First-principles data

compound	symmetry	case	theory	remark	result
NaAgF4	I4/mcm	neutral Na vacancy, 24-atom cell	TM	-	net spin moment of the cell 0.972 μB; largest spin moment on one atom 0.100 μB
TiRhCoIn	I-4m2	Ni substituting for Co, 1 in 8	PBEsol+DMFT	-	largest lasting moment of a d shell in the paramagnet 0.674 μB; largest instantaneous moment of a d shell 1.565 μB
Mo2NbTiN4(11-20) slab	No. 187	4.3 Å film	BEEF-vdW	-	density of states within about 0.2 eV of the Fermi level 0.758 states/eV per atom
Al7GaAs8	No. 38	neutral missing Al atom (site 2 of 4), 64-atom cell	r2SCAN+D3(BJ)	-	net spin moment of the cell 3 μB; largest spin moment on one atom 0.325 μB
BaZnSe2	P42/m	(101) surface, 4.3 Å film	HSE03+SOC	-	electron affinity 2.72 eV
Y4ZnC2Bi	No. 187	Zr substitutional on Y (site 2 of 2), 1 in 16	r2SCAN meta-GGA	-	lattice constant a 3.636 Å; lattice constant c 15.18 Å; mean distance from the doped site to its 3 nearest neighbours 2.273 Å; change in volume per atom -0.928 %
AgTiZr	No. 129	-	r2SCAN meta-GGA	-	elastic constant C33 185.1 GPa; elastic constant C44 55.04 GPa; Poisson's ratio (Hill average) 0.333; longitudinal speed of sound in a polycrystal 4.883 km/s; transverse speed of sound in a polycrystal 2.442 km/s; elastic Debye temperature 305.0 K
TiBrCl	No. 8	-	PET-OMat-S+D3(BJ) (machine-learned potential)	-	formation energy -1.59 eV/atom
Cu4Ag3LiBa4As8	No. 121	-	r2SCAN meta-GGA	-	calculated band gap 0.00 eV
CuRu3Ta2Ti2	No. 160	-	DFT (PBEsol)	-	density of states within about 0.2 eV of the Fermi level 0.633 states/eV per atom; shear modulus (Hill average) 55.34 GPa; Young's modulus (Hill average) 153.8 GPa; elastic constant C11 328.7 GPa; elastic constant C12 197.5 GPa; elastic constant C13 173.4 GPa
SnNbTa(110) slab	No. 107	12.4 Å film	r2SCAN meta-GGA	-	density of states within about 0.2 eV of the Fermi level 0.972 states/eV per atom
Hg3CdSTe3	No. 38	-	Stillinger-Weber (force field)	-	shear modulus (Hill average) 17.73 GPa; Young's modulus (Hill average) 47.22 GPa; Poisson's ratio (Hill average) 0.331; longitudinal speed of sound in a polycrystal 3.066 km/s; transverse speed of sound in a polycrystal 1.540 km/s; elastic Debye temperature 163.1 K
Pt2Fe2V	-	(001)-oriented slab, about 8 Å thick ({110} on the underlying tetragonal axes), with Ir for the outermost Pt	vdW-DF-C09	doubtful	density of states within about 0.2 eV of the Fermi level 1.217 states/eV per atom; spin polarisation near the Fermi level -27.46 %; largest spin moment on one atom 2.702 μB
Pd2YSi2	No. 139	-	HSE06 hybrid DFT	doubtful: it includes the strain energy of another functional's geometry	formation energy -1.08 eV/atom
Ni5Fe2(110) slab	No. 15	8.0 Å film	HSE12s	-	calculated band gap 0.00 eV
InAu4Si(100) slab	No. 2	13.4 Å film	DFT (PBEsol)	-	mean distance to the nearest neighbour 2.494 Å; distance between the film's outermost nuclei 12.27 Å; shortest distance between two atoms 2.357 Å
Zn5MgSe2Te4	No. 156	neutral missing Zn atom (site 2 of 5), 36-atom cell	r2SCAN meta-GGA	-	calculated widest gap near the Fermi level 1.052 eV; calculated gap between filled and empty levels 0.000 eV
Sn2PtTi6	No. 189	neutral Ti self-interstitial, 27-atom cell	SCAN	-	density of states within about 0.4 eV of the Fermi level 0.982 states/eV per atom
Mo2ZrHfO10	No. 2	-	r2SCAN+D3(BJ)	-	electron effective mass 1.28 m_e
ZrPtZnIn	-	(110) film, about 9 Å thick, with Al for the outermost In	r2SCAN meta-GGA	-	electron affinity 4.35 eV
Pt8W	No. 139	Pd substitutional on Pt (next to 10 Pt and 2 W), 1 in 24	r2SCAN meta-GGA	-	density of states within about 0.4 eV of the Fermi level 0.787 states/eV per atom
ZrSc4N5(010) slab	No. 71	8.9 Å film	HSE12s	doubtful	work function 2.08 eV
CdAg2SiS3Se	No. 8	-	HSE06 hybrid DFT	-	formation energy -0.54 eV/atom
GaHg2CuSe4	No. 121	neutral antisite Cu on the Ga sublattice, 32-atom cell, from the pure elements	r2SCAN+rVV10	-	formation energy 1.60 eV
CuZrGe2	No. 129	-	GAM	-	density of states within about 0.4 eV of the Fermi level 0.344 states/eV per atom
LaMg4Sr	No. 216	-	DFT (PBEsol)	-	density of states within about 0.4 eV of the Fermi level 0.845 states/eV per atom
ScZr5Ru4	P4/mmm	Ta substituting for Zr (site 3 of 3), 1 in 20	r2SCAN+SOC	-	density of states within about 0.4 eV of the Fermi level 0.725 states/eV per atom
Zn3CuPt(001) slab	No. 15	6.5 Å film	HSE06 hybrid DFT	-	density of states within about 0.2 eV of the Fermi level 0.259 states/eV per atom
MgCdZn6O8	Pm	P substituting for O (site 5 of 8), 1 in 16	r2SCAN meta-GGA	-	substitution energy 4.82 eV
BaAl4O7	Pmn21	-	DFT (PBEsol)	-	extinction coefficient at 193 nm 0.364; long-wavelength refractive index (mean over directions) 1.728
Sc2La3Ge3	No. 193	neutral N in an interstitial position, 32-atom cell, from the pure elements	MACE-MPA-0 (machine-learned potential)	-	formation energy -2.98 eV
Ti4Si2CN	No. 164	neutral missing N atom, 32-atom cell	r2SCAN+D3(BJ)	-	density of states within about 0.4 eV of the Fermi level 0.447 states/eV per atom